Computed values

In experiments on CsK2Sb (Fm-3m), the band gap is 1.0 eV. With HSE06, we obtain for cesium potassium antimonide (CsK₂Sb) [Fm-3m] a calculated band gap of 1.62 eV.
Calculations on Mo₄Al₆La₁₀Sr₂Ba₃O₃₅ [Immm] with r2SCAN yield a largest atomic moment of 1.22 μB, a magnetisation of 0.00 T and a lead of parallel spins over the best other order of -401 meV per magnetic atom.